Calculated properties

1. Au2CrO2 (space group P-3m1), +0.5% biaxial strain in the (0001) plane: r2SCAN meta-GGA (remark: doubtful: the k-mesh, or the interpolation on it, may be too coarse) net spin moment 0.54 μ_B/atom
2. Mn2FePd (space group Pmm2), at 4 GPa: DFT (PBEsol) (remark: doubtful) net spin moment 0.27 μ_B/atom
3. tetragonal Mn4Mg4Si3Ge (space group I4mm), uniaxial strain ε = +1% along [110]: r2SCAN meta-GGA (remark: not the ground state; doubtful: the cells may be in different spin or electronic states, so their differences needn't come from the stated change) net spin moment 1.04 μ_B/atom
4. triclinic VNbCoO6 (space group P1): DFT (PBEsol) net spin moment 0.33 μ_B/atom
5. trigonal Ir2Co (space group P-3m1): DFT-LDA net spin moment 0.48 μ_B/atom
6. cubic PbPd2Mn (space group Fm-3m), using the MnPd2Sn cell parameters: DFT (PBEsol) net spin moment 1.03 μ_B/atom
7. monoclinic sodium nickel dioxide (NaNiO2) (space group P21/c), [100], [010] shear strain component = +3%: GAM net spin moment 0.25 μ_B/atom
8. trigonal PdCo5 (space group P-3m1): DFT (PBEsol) net spin moment 1.44 μ_B/atom